{"compound": "SnSr2Ba3S6", "space_group": "C2", "method": "DFT-PBEsol", "remark": "doubtful", "hole conductivity effective mass (directional harmonic mean) [m_e]": 1.326}
{"compound": "ScRhAu2", "space_group": "I-4m2", "system": "Cu substituting for Au (site 2 of 2), 1 in 16", "method": "DFT-HSE06", "substitutional energy [eV]": 0.48}
{"compound": "AgMg2GeTe4", "space_group": "I-42m", "method": "MVS", "density of states N(E) averaged over approximately EF ± 0.4 eV [states/eV per atom]": 0.307}
{"compound": "MgZnBi", "system": "neutral Mg-on-Zn antisite in a sheet, 24-atom cell", "method": "DFT-r2SCAN", "geometric thickness (center to center of the outermost atoms) [Å]": 4.731, "largest host-atom relaxation distance [Å]": 0.551}
{"compound": "ZnCuRh2Sc4", "space_group": "R-3m", "system": "(10-10) facet, 6.6 Å film", "method": "WC", "density of states N(E) averaged over approximately EF ± 0.2 eV [states/eV per atom]": 0.803}
{"compound": "AlPd2Pt", "space_group": "I4/mcm", "system": "Mn replacing Pt (Mn_Pt), 1 in 8", "method": "DFT-PBEsol", "density of states N(E) averaged over approximately EF ± 0.4 eV [states/eV per atom]": 0.522, "spin polarization P close to the Fermi level [%]": 2.67, "net spin magnetization integrated over the cell [μB]": 4.45, "maximum site-projected spin moment [μB]": 3.860}
{"compound": "La4SbSe3", "space_group": "Pmmm", "system": "Cl substituting for Se (site 2 of 2), 1 in 12", "method": "DFT-HSE06", "density of states N(E) averaged over approximately EF ± 0.4 eV [states/eV per atom]": 0.461}
{"compound": "Al4Zn4Ag3", "space_group": "P-1", "system": "(100) facet, 14.1 Å film", "method": "HSEsol", "work function φ [eV]": 4.39}